hydroxylated wurtzite ZnO(0001), with 5.6 bridging OH per nm², surface Zn atom (bonded to 5 O; 1.2 Å below the adsorbate-free surface's top heavy atom; one of 2 alike) beside the adsorbed product of the step OH* + EtSH → SEt* + H2O, coverage 0.92 per nm² by PBEsol ΔSCF on r2SCAN+rVV10 geometries (remark: its lab check passed, but had no case like this; the slab has an unscreened polarization field; the slab's own field lowers the top's lines by roughly 0.2 eV against the substrate's; the product may have lower forms) -> Zn 2p3/2 chemical shift referenced to the substrate's own Zn 2p3/2 line 0.09 eV
bare, unpassivated amorphous InGaZnO₄, surface Zn atom (bonded to 4 O; 1.7 Å below the adsorbate-free surface's top heavy atom) beside intact adsorbed SiH3(NiPr2), coverage 0.86 per nm² by HSE06 ΔSCF on r2SCAN+rVV10 geometries (remark: its lab check passed, but had no case like this; one small patch, and a learned potential made the glass; partly dissociated, with a bond stretched by over 18%; at best metastable, as a reacted form is lower; a bond of the surface opens) -> Zn 2p3/2 chemical shift referenced to the substrate's own Zn 2p3/2 line 0.02 eV